Calculations on a Ga dangling bond (backed by three N) near the interface of SiO2 on the polar faces of Al0.25Ga0.75N (0.6 Å into the Al0.25Ga0.75N from interface 1, the metal face, (0001), of Al0.25Ga0.75N against SiO2, total charge 0, reaction: among the atoms of Ga-H + H′2, a step that breaks Ga-H and H-H and forms Ga-O and H-H) with r2SCAN + harmonic transition-state theory (remark: one path at one site in one model; a more direct path may be much lower; the H2 is bound to the site; only H's modes are counted; no tunnelling; not checked against measurements) yield a kinetic isotope effect on the forward rate, hydrogen over deuterium (at 125 °C) of 2.3 and a kinetic isotope effect on the forward rate, hydrogen over deuterium (at 400 °C) of 2.0.
With r2SCAN + harmonic transition-state theory, we obtain for a Si dangling bond (backed by three Si, a centre of the Pb family) near the interface of SiO2 on Si0.75Ge0.25(110) pseudomorphic to Si (0.9 Å into the Si0.75Ge0.25 from interface 1, total charge 0, reaction: Si-H → bare Si + H in a nearby bond) (remark: one path at one site in one model; only H's modes are counted; no tunnelling; the same calculation in HSE06 missed its lab check) a kinetic isotope effect on the forward rate, hydrogen over deuterium (at 125 °C) of 1.9, a kinetic isotope effect on the forward rate, hydrogen over deuterium (at 400 °C) of 1.6, a kinetic isotope effect on the reverse rate, hydrogen over deuterium (at 125 °C) of 1.8 and a kinetic isotope effect on the reverse rate, hydrogen over deuterium (at 400 °C) of 1.6.